DFT results

r2SCAN+rVV10 predicts that orthorhombic ruthenium diboride (RuB2) [Pmmn, no. 59] has a net moment of 0.00 μB per atom.

DFT (r2SCAN) predicts that orthorhombic Ni2 S3 Se1 Sn1 [Amm2, no. 38] has a net moment of 0.00 μB per atom.

DFT (r2SCAN) gives monoclinic H5 N1 O7 Se2 V1 [P21/m, no. 11] a net moment of 0.00 μB per atom.

DFT (PBE) gives orthorhombic Li5 Sn1 [Cmcm, no. 63] a net moment of 0.00 μB per atom.

DFT (r2SCAN) gives trigonal Sn1 Y1 Zn1 [P3m1, no. 156] a net moment of 0.00 μB per atom.

DFT (r2SCAN) predicts that tetragonal Li1 Mn2 P2 [I4/mmm, no. 139] has a net moment of 0.00 μB per atom.

r2SCAN+U gives ilmenite-type manganese metagermanate a net moment of 0.00 μB per atom.

DFT (r2SCAN) gives monoclinic Co3 Ni1 S4 [C2, no. 5] a net moment of 0.12 μB per atom.